Computed values

Q: What does r2SCAN give for Zn₂SnO₄ (P₄₁₂₂) with Al at 3.12% of the Zn positions and a dopant density of 7.7×10^20 cm^-3 (periodically repeated neutral dopants, site with 6 O neighbors, r2SCAN lattice constants of the pristine host, no SOC) (remark: the same calculation in HSE06 missed its lab check)?
A: The rigid-band optical mass m*_opt along c of the undoped crystal at matched electron density is 0.403 m_0 and the m_opt,⊥c (undoped host, RBA, matched electron concentration) is 0.397 m_0.

Q: What does r2SCAN give for substitutional Ta on Al sites at the RuAl(110)/TiN(111) interface (Ti-terminated TiN) (solute coverage 1 atom per 1.64 nm², 13:21 coincidence cell, 11.3° rotation, TiN strained 1.7% and -1.2%) (remark: not checked against measurements; an idealized interface, with no sites tried inside the TiN)?
A: The lowest segregation energy, referenced to a substitutional site in bulk RuAl (negative values favour segregation) is 0.06 eV.